Simulation summary

| compound | space group | method | ρλ along the worst axis [×10⁻¹⁶ Ω m²] |
|---|---|---|---|
| monoclinic Ca3CuAg | P21/m, monoclinic | r2SCAN | 23.4 |
| hexagonal ordered ScAs0.5P0.5 | P63/mmc, hexagonal | r2SCAN | 68.7 |